DFT results

## NaSbTe2 (space group R-3m, rhombohedral)
PBE+D3(BJ) results
electron effective mass m*: 0.13 m_0